First-principles data

| crystal | symmetry | theory | remark | excess enthalpy over a mechanical mixture of C2/c SiO2 and C2/c TiO2 [meV per atom] |
|---|---|---|---|---|
| monoclinic TiSi2O6 | Cc, monoclinic | optB88-vdW | doubtful: it includes the strain energy of another functional's geometry | 35.76 |
| monoclinic Ti2SiO6 | Cc, monoclinic | DFT (r2SCAN) | doubtful: it includes the strain energy of another functional's geometry | 9.656 |